InGaZnO4 (IGZO) (P2/m), vacant In site, no cation disorder, lowest-energy defect geometry at each charge
functional: DD-r2SCAN
remark: not checked against measurements
trace of the relaxation volume tensor for q = -2, EF at the VBM: 1.8 Å^3
trace of the relaxation volume tensor for q = -2, EF at the CBM: -5.6 Å^3